formula, space group, method, calculated Eg [eV], measured
ZrO2, Pbcn, PBEsol, 4.3, ZrO2 (phase not stated): band gap 5.8 eV